Simulation summary

| crystal | space group | method | formation energy from the elements [eV per atom] |
|---|---|---|---|
| SrAuZn | P-6m2 | DFT (PBEsol) | -0.54 |
| PrTa3O9 | Cmmm | DFT (r2SCAN) | -3.28 |